Computed values

Compound, Case, Theory, Calculated band gap [eV]
GeAsSe, sheet, HSE06@PBE, 2.69